Calculated properties

DFT-r2SCAN predicts that B₂C₂O₇ in R32 has a density of 2.41 g/cm³ and a cohesive energy of 6.13 eV/atom.
DFT-r2SCAN predicts that NaSrPdH₃ in Imm2 has a density of 4.14 g/cm³, a cohesive energy of 2.70 eV/atom and a states at Fermi level of 0.284 per eV per atom.
r2SCAN+rVV10 gives Tl₂BaS₂ in R3̄m a density of 6.56 g/cm³, an energy above competing phases of 4 meV/atom and a cohesive energy of 3.84 eV/atom.
r2SCAN+D4 predicts that gold monoiodide in I4₁/amd has a density of 7.64 g/cm³ and an energy above competing phases of 38 meV/atom. When AuI (P42/ncm) is measured, the density is 8.25 g/cm³ (293 K, pycnometry).
r2SCAN+rVV10 gives Tc₃O₈F₅ in P1̄ a density of 4.19 g/cm³, an energy above competing phases of 23 meV/atom and a cohesive energy of 4.65 eV/atom.
r2SCAN+rVV10 predicts that B2O3 in P41212 has a density of 1.68 g/cm³ and a cohesive energy of 6.72 eV/atom. As measured, B2O3 (amorphous) has a density of 1.844 g/cm³ (298 K, glass, 18-25 C). As measured, B2O3 (phase not stated) has a cohesive energy of 754.43 kcal/mol (single crystal, atomization enthalpy at 298.15 K).
DFT-r2SCAN gives Th2O(PO4)2 in Cmce a density of 5.15 g/cm³, an energy above competing phases of 9 meV/atom and a cohesive energy of 6.69 eV/atom.
DFT-r2SCAN gives Ca₃HgGe in P4/nmm a density of 4.50 g/cm³, an energy above competing phases of 69 meV/atom, a cohesive energy of 2.73 eV/atom and a states at Fermi level of 0.52 per eV per atom.
DFT-r2SCAN gives BaCoIO₆ in P312 a density of 5.39 g/cm³, an energy above competing phases of -44 meV/atom and a cohesive energy of 4.18 eV/atom.
r2SCAN+rVV10 gives Na2CdSn in P63/mmc a density of 4.31 g/cm³, an energy above competing phases of -52 meV/atom, a cohesive energy of 2.03 eV/atom and a states at Fermi level of 0.07 per eV per atom.
DFT-PBEsol predicts that La₂YGa₂ in P4/mbm has a density of 6.15 g/cm³ and a states at Fermi level of 1.11 per eV per atom.
DFT-r2SCAN predicts that Ba2HgP2 in P4/mbm has a density of 5.96 g/cm³, a cohesive energy of 3.26 eV/atom and a states at Fermi level of 0.404 per eV per atom.
vdW-DF3-opt2 predicts that AgI₂Br₂ in R3̄m has a density of 5.23 g/cm³, an energy above competing phases of 31 meV/atom and a states at Fermi level of 0.96 per eV per atom.
DFT-PBE gives NaZrS₂ in P6₃/mmc a density of 3.66 g/cm³, an energy above competing phases of 15 meV/atom, a cohesive energy of 4.86 eV/atom and a states at Fermi level of 0.40 per eV per atom.
DFT-r2SCAN gives SrAgAs in P6₃/mmc a density of 6.01 g/cm³, an energy above competing phases of -62 meV/atom and a cohesive energy of 3.43 eV/atom.
DFT-r2SCAN gives Rb3LuGe3O9 in C2221 a density of 4.40 g/cm³, an energy above competing phases of 17 meV/atom and a cohesive energy of 4.94 eV/atom.
r2SCAN+rVV10 gives SrIr₂As₂ in I4/mmm a density of 10.38 g/cm³, an energy above competing phases of 19 meV/atom, a cohesive energy of 5.34 eV/atom and a states at Fermi level of 0.40 per eV per atom.
r2SCAN+rVV10 predicts that lead squarate in C2/m has a density of 4.56 g/cm³, an energy above competing phases of 356 meV/atom and a cohesive energy of 5.76 eV/atom.
r2SCAN+rVV10 predicts that sodium zirconium chloride in P2₁2₁2₁ has a density of 2.51 g/cm³, an energy above competing phases of -30 meV/atom and a cohesive energy of 3.98 eV/atom. In experiments on Na2ZrCl6 (P-3m1), the density is 2.34 g/cm³.
DFT-r2SCAN predicts that W₃Pt in P2₁/m has a density of 19.83 g/cm³, an energy above competing phases of 38 meV/atom, a cohesive energy of 7.49 eV/atom and a states at Fermi level of 0.50 per eV per atom.
DFT-r2SCAN predicts that AgAuF4 in C2/m has a density of 6.93 g/cm³, an energy above competing phases of 16 meV/atom and a cohesive energy of 2.91 eV/atom.
DFT-r2SCAN predicts that Mg₂Ru₂Sn in I4/mmm has a density of 7.39 g/cm³, a cohesive energy of 3.94 eV/atom and a states at Fermi level of 0.924 per eV per atom.
DFT-r2SCAN predicts that Li₂NbOF₅ in Cm has a density of 3.75 g/cm³, an energy above competing phases of 7 meV/atom and a cohesive energy of 5.11 eV/atom. In the lab, Li2NbOF5 (Li2ZrF6 type, P-31m) shows a density of 3.8 g/cm³ (powder).
r2SCAN+rVV10 gives gallium oxyhydroxide in R3m a density of 4.90 g/cm³ and a cohesive energy of 4.52 eV/atom. Experiment gives GaO(OH) (orthorhombic, Pnma) a density of 5.23 g/cm³ (298 K).
r2SCAN+D4 predicts that BiThO2(IO4) in Pc has a density of 8.35 g/cm³ and an energy above competing phases of 75 meV/atom.
DFT-PBE predicts that HfZr₂Al in P4/mmm has a density of 7.73 g/cm³, an energy above competing phases of 8 meV/atom, a cohesive energy of 5.83 eV/atom and a states at Fermi level of 0.74 per eV per atom.
r2SCAN+rVV10 predicts that SiB3N3H4 in P21/c has a density of 1.52 g/cm³, an energy above competing phases of 8 meV/atom and a cohesive energy of 5.08 eV/atom.
DFT-r2SCAN gives double perovskite strontium aluminum tantalate in Fm3̄m a density of 6.74 g/cm³, an energy above competing phases of -55 meV/atom and a cohesive energy of 6.59 eV/atom.
DFT-r2SCAN predicts that BaCu2 in P-3m1 has a density of 5.44 g/cm³, a cohesive energy of 3.19 eV/atom and a states at Fermi level of 0.569 per eV per atom.
DFT-PBEsol predicts that AcOsN₂ in P4/mmm has a density of 12.40 g/cm³ and a states at Fermi level of 0.30 per eV per atom.
DFT-r2SCAN gives KAgO₂ in Cmcm a density of 3.98 g/cm³, an energy above competing phases of 8 meV/atom and a cohesive energy of 3.13 eV/atom.
DFT-r2SCAN gives TlFeO2 in I-42d a density of 7.40 g/cm³ and a cohesive energy of 4.43 eV/atom.